Simulation summary

1. 4H-SiC, V_{C}–B_{Si} center, 4H polytype, charge 0, spin 1/2, on the hexagonal site of C and the quasi-cubic site of Si, about Cs symmetry, nucleus: C with 4 Si at 1.88 Å, 1.88 Å from the atom with the most spin, mean of 2 alike: HSE06 A_iso(¹³C) 12.5 MHz, axial component b of the carbon-13 hyperfine tensor (A∥ = a + 2b) 3.43 MHz, spin density integrated over the atom's Voronoi cell 0.036 electrons, local s-channel spin population (PAW-sphere projection) 0.002 electrons, p contribution to the site's PAW-sphere spin magnetisation 0.013 electrons